Calculated properties

## a shorted capacitor of wurtzite AlN (0001) between Ni(110) electrodes, 8 cation planes thick, fcc Ni strained to fit the film, abrupt single-domain model, planes counted from the interface that the polarization points away from
r2SCAN+rVV10 results
remark: not checked against measurements
plane-resolved DOS at E = E_F in cation plane no. 1: 0.0068 per eV per cation
plane-resolved DOS at E = E_F in cation plane no. 2: 0.00080 per eV per cation
plane-resolved DOS at E = E_F in cation plane no. 3: 8.7e-05 per eV per cation
plane-resolved DOS at E = E_F in cation plane no. 4: 1.8e-05 per eV per cation
plane-resolved DOS at E = E_F in cation plane no. 5: 6.3e-05 per eV per cation
plane-resolved DOS at E = E_F in cation plane no. 6: 0.00045 per eV per cation

## gaseous AlH(NCO), name: hydrido(isocyanato)aluminium
ωB97M-V without VV10//ωB97X-D3(BJ) results
remark: not checked against measurements
mean static electronic polarisability: 8.82 Å3